crystal, case, method, remark, result
"hydroxylated α-Al2O3(0001), with 15.3 bridging OH per nm²", "reaction O-H* + SiH2(NEt2)2 → O-SiH2(NEt2)* + HNEt2 (first ligand exchange), 1.37 nm² cell", HSE06-D3(BJ)//r2SCAN+rVV10, not checked against measurements, "E_ads of the unreacted molecule (negative = bound) -0.90 eV; reaction energy with both reactants and products at infinite separation -0.89 eV; E_rxn at the most stable site found (separated products vs. separated reactants) -1.21 eV; reaction energy to the adsorbed product state, referenced to the separated reactants, before desorption -1.51 eV; energy of desorption of the gaseous product 0.63 eV"
α-cristobalite SiO2(101) with 4.9 single Si-OH groups per nm², "reaction O-SiMe3* + ZrCp(NMe2)3 → O-Zr(C5H5)(NMe2)2* + SiMe3(NMe2) (inhibitor's displacement; following O-H* + SiMe3(NMe2) → O-SiMe3* + HNMe2; the grafted Si is bonded to one O of the surface), 1.63 nm² surface cell", ωB97M-V//r2SCAN+rVV10, not checked against measurements, "E_ads of the unreacted molecule (negative = bound) -1.21 eV; reaction energy with both reactants and products at infinite separation -0.71 eV; E_rxn at the most stable site found (separated products vs. separated reactants) -0.85 eV; reaction energy to the adsorbed product state, referenced to the separated reactants, before desorption 0.03 eV"
(2×1)-reconstructed Si(100) carrying one F on every dimer atom, "etch step (*Si)2(*SiF)GeF + HF(g) → (*Si)2GeF2 + *SiHF (HF breaking the Ge-Si dimer bond; Ge in place of the reacting Si atom), 1.18 nm² surface cell", ωB97M-V//r2SCAN+rVV10, not checked against measurements, "adsorption energy E_ads prior to reaction, with negative values for exothermic adsorption -0.45 eV; reaction energy referenced to the separated reactants -0.82 eV"
bare (001) surface of monoclinic HfO2, "etch step *HfF3 + HF(g) → *HfF3-F + H (on 1 OH) (HF splitting its H-F bond; once the site has reacted with 3 HF), 1.06 nm² surface cell", r2SCAN+rVV10, "not checked against measurements; the surface is metastable, as it has a lower form", "adsorption energy E_ads prior to reaction, with negative values for exothermic adsorption -0.67 eV; reaction energy referenced to the separated reactants -1.44 eV"
"fluorinated wurtzite ZnO(10-10), with 11.9 F per nm²", "ligand transfer F* + AlCl(CH3)2 → Cl* + AlF(CH3)2, which hands Cl to a top Zn atom (originally bonded to 4 F and 1 O; already with 1 Cl in place of as many F), 1.34 nm² cell", RPBE//r2SCAN+rVV10, "not checked against measurements; the surface is metastable, as it has a lower form", "adsorption energy E_ads prior to reaction, with negative values for exothermic adsorption -0.49 eV; energy of the separated products relative to the separated reactants -0.51 eV; reaction energy to the adsorbed products, referenced to the separated reactants, excluding desorption -0.81 eV; ΔE_des of the gaseous product 0.30 eV"
H-covered (11-20) face of 4H-SiC, "reaction NH2(g) + H* → NH3(g) (abstraction by a radical) at a surface Si atom, 1.07 nm² surface cell", ωB97M-V//r2SCAN+rVV10 with a CCSD(T) cluster correction, not checked against measurements, "E_ads of the unreacted molecule (negative = bound) -0.15 eV; reaction energy with both reactants and products at infinite separation -0.84 eV; reaction energy to the adsorbed product state, referenced to the separated reactants, before desorption -1.06 eV; energy of desorption of the gaseous product 0.22 eV"
β-Si3N4(0001) surface with 6.0 NH2/nm² and 6.0 NH/nm², "reaction N-SiH(NMe2)2* + NH3 → N-SiH(NH2)(NMe2)* + HNMe2 (co-reactant's ligand exchange; following N-H* + SiH(NMe2)3 → N-SiH(NMe2)2* + HNMe2; the grafted Si is bonded to one NH of the surface), 1.50 nm² surface cell", rev-vdW-DF2//r2SCAN+rVV10, not checked against measurements, "E_ads of the unreacted molecule (negative = bound) -0.36 eV; reaction energy with both reactants and products at infinite separation 0.14 eV; E_rxn at the most stable site found (separated products vs. separated reactants) 0.07 eV; reaction energy to the adsorbed product state, referenced to the separated reactants, before desorption -0.16 eV; energy of desorption of the gaseous product 0.31 eV"
clean Si0.5Ge0.5(001)-(2×1) strained to Si (−2.0%), "reaction SiH2Cl2(g) → SiHCl2* + H* (dissociative adsorption) at the two atoms of one dimer (bare Ge and bare Ge), 2.36 nm² surface cell", HSE06-D3(BJ)//r2SCAN+rVV10, not checked against measurements; one random arrangement of the alloy, "E_ads of the unreacted molecule (negative = bound) -0.53 eV; energy of reaction, from isolated reactants to product -1.79 eV"